Calculated properties

[HSE06 with r2SCAN's spin-orbit shift] Mo0.5W0.5S2 on ZrSe2: theoretical Eg(bottom layer) = 1.08 eV, theoretical Eg(top layer) = 2.05 eV
[r2SCAN+rVV10] Fm-3m HfN(100) on C2/m Lu2Si2O7(110), fit 2: shortest distance across the interface = 2.17 Å, interface dipole potential step ΔV = -0.606 eV
[r2SCAN+rVV10] Na(100) on a PtSi(100) substrate, lattice match 2: work of separation W_sep = 1.66 J/m2, shortest distance across the interface = 2.71 Å, contact potential difference V_CPD = -2.50 eV
[r2SCAN+rVV10 with HSE06 band edges] ZnTe(100)/BaNiF₆(112̄0): valence-band offset (film minus the substrate) = 3.65 eV, conduction-band offset (film minus the substrate) = 1.70 eV
[HSE06 + SOC] Al0.5625Ga0.4375As/AlP0.625Sb0.375 on GaAs(001): conduction-band offset (second layer minus the first layer) = -0.362 eV, valence-band offset (first layer minus the second layer) = -0.296 eV, theoretical Eg(first layer) = 1.96 eV, theoretical Eg(second layer) = 1.30 eV
[r2SCAN+rVV10 with HSE06 band edges] interface between CuAu(101) and Ca-ended CaTiO₃(010): n-type Schottky barrier height = 1.76 eV
[r2SCAN with hybrid band edges] amorphous Mg0.6Y0.4O1.2 on GaN (remark: a learned potential made the glass): valence band offset (barrier for holes) = 1.62 eV
[r2SCAN+rVV10] IrO₂(100) on an AlInP₂(100) [zincblende (110)] substrate, lattice match 2 (remark: this method failed a lab check: work of separation): work of separation W_sep = 2.99 J/m2
[a dielectric-dependent hybrid + SOC] β-Al0.25Ga1.75O3/β-Al0.75In0.5Ga0.75O3 on β-Ga2O3(001) (remark: this method failed a lab check: barrier for holes): valence-band offset (first layer minus the second layer) = -0.116 eV
[r2SCAN+rVV10] AlAs(110) on an AlGa₃N₄(010) [wurtzite (11-20)] substrate: work of separation W_sep = 1.32 J/m2, shortest distance across the interface = 1.87 Å, interface dipole potential step ΔV = 0.114 eV
[r2SCAN+rVV10 with HSE06 band edges] Cu(100) deposited on RbF(100) (remark: this method failed a lab check: a barrier's change between two metals on one substrate): n-type Schottky barrier height = 2.53 eV, p-type Schottky barrier height = 5.21 eV
[r2SCAN+rVV10] P42/mnm SnO2(100) on Pm-3m CsPbCl3(110): work of separation W_sep = 0.682 J/m2, shortest distance across the interface = 2.47 Å, interface dipole potential step ΔV = 1.01 eV